[r2SCAN] CaCo2GeAs (I4mm): total magnetic moment per atom = 0.0 μB/atom
[r2SCAN+U] F12 Na1 Ni3 Rb4 (Im-3m): g(EF) = 0.23 per eV per atom
[r2SCAN] Ag1 Au2 Cu2 Zn2 (C2/m): interband contribution to ε2 at 0.5 eV = 103, interband contribution to ε2 at 0.75 eV = 80, interband contribution to ε2 at 1 eV = 35, interband contribution to ε2 at 1.25 eV = 18, interband contribution to ε2 at 1.5 eV = 9.8, interband contribution to ε2 at 2 eV = 4.9
[r2SCAN] Al1 Ni1 Pt3 (Cmcm): bulk modulus B = 229 GPa
[r2SCAN] N3 Sr3 V1 (P6_3/m): formation energy relative to the convex hull = 70 meV per atom, cohesive energy = 4.58 eV atom⁻¹, density ρ = 4.28 g/cm³
[r2SCAN] Y3MnInS7 (P63): n(S 3p) per atom summed over filled states = 4.8, centre of gravity of the occupied S 3p states with respect to the top of the valence band = -2.66 eV
[r2SCAN+rVV10] Bi2 In4 Sn3 (C2/m): n(Sn 5p) per atom summed over filled states = 2.4, normalized first moment of the occupied Sn 5p projected density of states about EF = -2.98 eV, n(Bi 6s) per atom summed over filled states = 1.8, normalized first moment of the occupied Bi 6s projected density of states about EF = -10.77 eV, n(Bi 6p) per atom summed over filled states = 3.0, normalized first moment of the occupied Bi 6p projected density of states about EF = -2.70 eV
[r2SCAN] Pd2 Th1 Y1 (Amm2): N_4d(EF) of Y in states/(eV·Y atom) = 0.99, N_6d(EF) of Th in states/(eV·Th atom) = 1.18, N_5f(EF) of Th in states/(eV·Th atom) = 0.39, N_4d(EF) of Pd in states/(eV·Pd atom) = 0.11
[r2SCAN+rVV10] Sb16 Te3 (R-3m): elastic stiffness C11 = 93.3 GPa, elastic stiffness C12 = 28.6 GPa, elastic stiffness C13 = 25.6 GPa, elastic stiffness C33 = 39.7 GPa, elastic stiffness C44 = 37.5 GPa, elastic stiffness C14 = 21.1 GPa
[r2SCAN] B1 Hf6 Sb2 (P-62m): density of states at the Fermi energy including spin-orbit interaction = 0.27 per eV per atom
[r2SCAN] Ca2 Ge1 Pd3 Si4 (P-4m2): abs. cross section per particle volume (small sphere in water, 400–700 nm) = 21 μm²/μm³, abs. cross section per particle volume (small sphere in water, 700–1350 nm) = 6.4 μm²/μm³
[r2SCAN] Ag3 Cl8 Na3 Zn1 (R-3m): theoretical direct band gap = 3.27 eV
[r2SCAN+rVV10] Li4 Mn1 Se7 Sn2 (Cc): G = 13.1 GPa, Young's modulus = 34.7 GPa, Poisson ratio (ν) = 0.33, density ρ = 4.12 g/cm³, modulus of hydrostatic compression = 33.0 GPa, elastic anisotropy index Aᵁ = 0.20 [experiment: density 4.132 g/cm³ (monoclinic, 100 K, X-ray density)]
[r2SCAN] Chevrel-phase LaMo6Se8: modulus of hydrostatic compression = 69.0 GPa
[r2SCAN] B6 Ba7 O18 Tl1 (R-3): E_form = -2.8 eV atom⁻¹
[r2SCAN] Ni4Cu2Zn (C2/m): Vzz(Cu) = 0.85 ×10²¹ V/m², electric field gradient asymmetry η at the copper nucleus = 0.90, abs(CQ) for Cu = 4.53 MHz, highest NQR transition frequency for Cu = 2.55 MHz, Vzz(Zn) = 1.21 ×10²¹ V/m², electric field gradient asymmetry η at the zinc nucleus = 0.12
[r2SCAN] Mn1 Sc1 Si2 Zr1 (C2/m): max. atomic-sphere spin moment ms = 2.98 Bohr magnetons
[r2SCAN] Ag2 Sc2 Zn15 (R-3m): Drude plasma frequency = 4.17 eV, Fermi-surface rms average of vF = 5.33 ×10⁵ m/s, ρ0λ product = 16.3 ×10⁻¹⁶ Ω m², smallest principal plasma frequency = 3.78 eV, largest principal plasma frequency = 4.86 eV, figure of merit ρλ along the optimal transport axis = 12.1 ×10⁻¹⁶ Ω m²
[r2SCAN] Cu3 Hf4 Ir2 (P-3m1): smallest copper–copper separation d_min = 2.55 Å, shortest Hf–Ir distance = 2.64 Å, shortest Hf–Cu distance = 2.75 Å
[r2SCAN] La1 Mg6 Y5 (Cmmm): bulk modulus B = 40 GPa
[r2SCAN shifted to the HSE06 gap] yttrium heptatantalate (YTa7O19) (P-6c2): no(589 nm) = 2.18, refractive index at 589 nm for light polarized along c = 2.25
[r2SCAN] In1 Ni1 Pt1 Zn1 (F-43m): reflectance (λ = 450 nm) = 47 %, reflectance (λ = 550 nm) = 52 %, reflectance (λ = 633 nm) = 43 %, reflectance (λ = 650 nm) = 44 %
[r2SCAN] Ga1 Ir1 Mg4 (I4/mcm): N_5d(EF) of Ir in states/(eV·Ir atom) = 0.47, N_4s(EF) of Ga in states/(eV·Ga atom) = 0.046, N_4p(EF) of Ga in states/(eV·Ga atom) = 0.54
[r2SCAN+U] F5 Fe6 O7 (P1): hole effective mass along a direction 7° from [10−1] = 1.8 m_e, hole effective mass along a direction 19° from [1−10] = 7.3 m_e, hole effective mass along a direction 18° from [110] = 17 m_e
[r2SCAN] Ag4 Sn4 Sr3 (Immm): interband contribution to ε2 at 3 eV = 7.0, interband contribution to ε2 at 5 eV = 5.0
[r2SCAN] La1 Mg4 Pt2 Sr1 (Amm2) (remark: metallic, and in good metals electrons carry most of the heat): B/G ratio = 2.03, longitudinal speed of sound = 3.80 km s⁻¹, transverse speed of sound = 2.07 km s⁻¹, average sound velocity = 2.31 km s⁻¹, Debye temperature = 238 K, glass limit of κ_lat = 0.53 W m-1 K-1
[r2SCAN+rVV10] Br4 Hf1 I2 In2 (C2/m): abs(CQ) for Hf = 897 MHz, highest NQR transition frequency for Hf = 192 MHz, Vzz(I) = 15.5 ×10²¹ V/m², electric field gradient asymmetry η at the iodine nucleus = 0.16, abs(CQ) for I = 258 MHz, highest NQR transition frequency for I = 76.9 MHz
[r2SCAN] Ba1 Cl1 F2 Na1 (P4mm): splitting of the top two valence bands = 0.00 eV
[r2SCAN] Pt2 Sc1 Sr1 (R-3m): real part of the relative permittivity at 633 nm = 3.5, absorptive part ε2 of the complex permittivity for 633 nm light = 20
[r2SCAN+rVV10] indium sesquiselenide (In2Se3) (C2/m): average Bader charge of In = 1.13 e, average Bader charge of Se = -0.75 e
[r2SCAN] Cr3 S2 Se2 (C2/m): d ln M/d ln V = 0.36, modulus of hydrostatic compression = 78.8 GPa
[r2SCAN] Ge2 Hf3 (P4/mbm): (ρλ)_max (worst transport axis) = 18.4 ×10⁻¹⁶ Ω m²